ωB97M-V/SMD//B3LYP-D4 gives the first intermediate in the aqueous cleavage of the Si-O bond of Si(OH)3-OB(OH)3⁻ (a cluster model of borosilicate glass) by HF2⁻ with NH4⁺ (3 further explicit waters, etchant at 1 mol/L, its parts already together, associative path; at this point: adduct) a Wiberg bond order between the central Si and the leaving O of 0.70, an IAO charge on the central Si atom of 1.89 e, a leaving O atom charge (IAO) of -0.91 e and a WBI of the newly formed Si–F bond of 0.42.
PBEsol on HSE06 geometries predicts that Sc on Al's site next to a vacancy of Al in wurtzite AlN (P63mc) (charge -2, spin 1/2, about C1 symmetry, nucleus: Al with 4 N at 1.87 to 1.90 Å, 1.87 Å from the atom with the most spin, the lower in isotropic coupling's size of 2 such) has a quadrupole coupling constant C_Q(²⁷Al) of 3.87 MHz and a local spin population from Voronoi analysis of 0.000 electrons.
PW6B95-D3(BJ)//ωB97X-D3(BJ) gives the gas-phase protolysis Cu(dmap)2 + N2H4 → Cu(NH2NH)(dmap) + Hdmap (Hdmap: 1-dimethylamino-2-propanol, dmap: 1-dimethylamino-2-propoxide) (remark: the same calculation in ωB97M-V missed its lab check on transition metals' reaction enthalpies) an enthalpy change of the reaction at 298 K of 92.1 kJ/mol.
DD-PBE0 on HSE06 geometries gives Hf on In's site next to Mg on In's site in bixbyite In2O3 (Ia-3) (charge +1, spin 1/2, on the In site with 6 O at a mean 2.18 Å and the In site with 6 O at a mean 2.19 Å, about C1 symmetry, nucleus: In with 6 O at 2.13 to 2.19 Å, 2.19 Å from the atom with the most spin) a quadrupolar coupling constant C_Q of ¹¹⁵In of -92.2 MHz and a local spin population from Voronoi analysis of -0.009 electrons.
HSE06-D3//r2SCAN+rVV10 predicts that HfCp2Cl2 adsorbed on hydroxylated monoclinic ZrO2(-111), with 4.5 bridging OH per nm² (molecular adsorption, coverage 0.75 nm⁻²) (remark: not checked against measurements; partly dissociated, with a bond stretched by over 18%; at best metastable, as a reacted form is lower in r2SCAN+rVV10; a bond of the surface opens) has an E_ad (negative values indicate attraction to the surface) of -2.16 eV.
optB86b-vdW on r2SCAN geometries predicts that Bi hopping between interstitial positions in tetragonal Ta4N5 (I4/m) (remark: not checked against measurements) has a ΔE (true interstitial − most stable form, on a host atom's site) of 0.74 eV.
HSE06 on r2SCAN geometries gives an O atom (bonded to 3 Ga; 3.76 Å from the defect) at an O vacancy holding two H (charge +2; as one H on metal and a hydroxyl; the missing O was bonded to 3 Ga; nearest metals Ga at 1.7 Å, Ga at 2.1 Å, Ga at 2.9 Å, Ga at 3.3 Å and Ga at 3.4 Å) in amorphous form of Ga2O3 (remark: such values missed their lab check; a learned potential made the glass) an electric quadrupole coupling constant C_Q of the O-17 nucleus of 4.81 MHz.
PBEsol ΔSCF on r2SCAN+rVV10 geometries gives a surface Zn atom (bonded to 4 O; 1.3 Å below the adsorbate-free surface's top heavy atom; one of 2 alike) beside intact adsorbed BF3 on hydroxylated wurtzite ZnO(0001), with 5.6 bridging OH per nm² (coverage 0.92 per nm²) (remark: its lab check passed, but had no case like this; the slab has an unscreened polarization field; the slab's own field lowers the top's lines by roughly 0.2 eV against the substrate's; a bond of the surface opens) an E_B(Zn 2p3/2) − E_B(substrate Zn 2p3/2) of 0.31 eV.
r2SCAN meta-GGA gives an In atom (with a share of the trapped electrons; neighbours O at 2.12, 2.17, 2.27 and 2.31 Å; nearest metal Zn at 2.85 Å; 1.68 Å from the defect) at an O vacancy (charge 0; the missing O was bonded to 1 In and 3 Zn; nearest metals In at 1.7 Å, Zn at 1.8 Å, Zn at 2.1 Å, Zn at 2.5 Å and In at 3.3 Å) in a-InZnO (In:Zn = 1:3) (remark: such values missed their lab check, which had only other elements; a learned potential made the glass; it may ionize in a larger cell; the sign means little, as η is near 1) a C_Q(¹¹⁵In) of -219 MHz and a quadrupole asymmetry parameter η of 0.94.
r2SCAN meta-GGA predicts that the recoil ejection of Al from the surface of non-crystalline Al2O3 with OH, in reconstructed form (Al recoil perpendicular to and away from the surface, site 3.04 Å below the outermost atom, 4 Al–O surface bonds, cell area 1.11 nm², 0 K) (remark: a learned potential made the glass) has a pre-kick mean Al-O bond length to the surface of 1.78 Å, a QTAIM charge of the kicked Al atom prior to the kick of 2.47 e and a mean Bader charge ⟨q_O⟩ of its bonding partners before the recoil of -1.62 e.
rev-vdW-DF2 predicts that an adlayer of CN on Al/Cu-terminated θ-CuAl2(101) (1.41 nm² cell) (remark: not checked against measurements; the surface itself rearranges; at best metastable in rev-vdW-DF2; may be far too high, as forms that rebuild the surface were set aside) has a mean energy of formation per adspecies at a surface density of 7.8 nm⁻², relative to CH4(g), NH3(g) and H2(g) of 2.47 eV and a mean energy of formation per adspecies at a surface density of 8.5 nm⁻², relative to CH4(g), NH3(g) and H2(g) of 2.56 eV.
TASK predicts that interstitial hydrogen close to the interface between pseudomorphic Al0.5Ga0.5N and GaN(0001) (6.3 Å deep on the Al0.5Ga0.5N side of interface 1 with Ga-polar (0001) GaN, q = +1: 1 Ga + 1 N neighbours, q = -1: 1 Al + 2 Ga neighbours) (remark: one site in one model; its depth differs with its charge; the same calculation in HSE06 missed its lab check) has a Fermi level position above the GaN VBM where the stable charge state changes between +1 and -1 of 2.47 eV.
GGA-PBEsol predicts that Sn/Ta(110), single adatom at a close-packed step has an E(step foot) − E(terrace) of -0.974 eV.
ωB97X-D3(BJ) predicts that the precursor complex for gas-phase protolysis, Ti(N(CH3)2)4 + H2O2 → Ti(N(CH3)2)3(OOH) + HN(CH3)2 (spin multiplicity 1) has a H–N distance (bond formed in the reaction) of 1.91 Å and a Mayer bond order of the new H–N bond made by the reaction of 0.06.
HSEsol gives the P(Si)-Ga(Si) associate in low quartz (silicon(IV) oxide) (most stable configuration of each charge state) (remark: not checked against measurements) a lowest eigenvalue of the elastic dipole tensor in charge state 0 (positive for lattice expansion) of -3.0 eV, an intermediate principal elastic dipole component, charge 0 (sign convention: positive = expansive) of -0.6 eV and a highest principal component of the elastic dipole tensor, P_max (charge state 0, positive for expansion of the host) of 3.7 eV.
RPBE on r2SCAN geometries gives an In(B) center in hexagonal zirconium boride (ZrB2) (P6/mmm) (remark: not checked against measurements; may not be converged with the cell's size) a defect formation energy of dissolved In, chemical potentials fixed by bulk In and bulk B of 6.78 eV.